DFT results

Calculations on Sn2Zn3Ge5P6 in I-43m with DFT (r2SCAN) yield a formation energy per atom of -0.20 eV/atom.

With DFT (r2SCAN), we obtain for CuNa2KGe3Si in Pmn21 a formation energy per atom of -0.17 eV/atom.

Calculations on alpha-arsenic(II) sulfide with r2SCAN+rVV10 yield a formation energy per atom of -0.14 eV/atom. When it is measured, the formation enthalpy is -31.3 kJ/mol for AsS (realgar (α), 298 K).

Calculations on C15 LaRu2 in Fd-3m with r2SCAN+rVV10 yield a formation energy per atom of -0.09 eV/atom.

With hybrid DFT (HSE06), we obtain for Ba3AlTa2NbO12 in C2/m a formation energy per atom of -3.01 eV/atom.

With r2SCAN+U, we obtain for Ti3Cu2La2SrBa2O15 in Pc a formation energy per atom of -2.98 eV/atom.

With HSEsol, we obtain for In2Ba3P4 in C2/c a formation energy per atom of -0.96 eV/atom.

Calculations on IrTiO4 in Pc with DFT (r2SCAN) yield a formation energy per atom of -2.07 eV/atom.